Simulation summary

Task: estimate the r2SCAN meta-GGA result for V_O+F near the SiO2/Si0.75Ge0.25(001) interface, with the Si0.75Ge0.25 strained to Si (depth in a-SiO2 = 0.4 Å, relative to interface 1) (remark: one site in one model; not checked against measurements).
Answer: fluorine binding energy relative to the interstitial 5.3 Å inside amorphous SiO2, with the Fermi level at the Si0.75Ge0.25 valence band maximum (positive if bound) 1.31 eV